## Ba3InN3 (P4/nmm)
r2SCAN meta-GGA results
highest magnetic moment on any atom: 0.22 μ_B
magnetization: 0.00 T
Fermi-level spin polarization magnitude: 0.00 %
energy change from FM to the most stable non-FM ordering: -22.7 meV per magnetic atom

## Sr2WO4S (P4/mbm)
r2SCAN meta-GGA results
volume per atom: 16 A^3/atom

## Ti2AuGa (Pmmn)
r2SCAN meta-GGA results
magnetization M: 0.0 μB/atom

## Cd3MnFe4Ga4S16 (P1)
HSE06 hybrid DFT results
heat of formation: -0.8 eV/atom